Simulation summary

Crystal & Space group & Theory & Result \\
\hline
MnNaP & P4/nmm & r2SCAN+rVV10, averaged at 300 K & mean hole mass 0.77 mₑ \\
Ge$_3$Te$_2$Se & P3m1 & r2SCAN+D4 & density-of-states mass of the electrons 0.90 mₑ; electrons' least distance to the next band, among the states near their edge 0.24 eV; electron mass in the lightest direction 0.12 mₑ; electron mass in the heaviest direction 0.35 mₑ; electrons' distance to the next band at their edge 0.33 eV; density-of-states mass of the holes 1.98 mₑ \\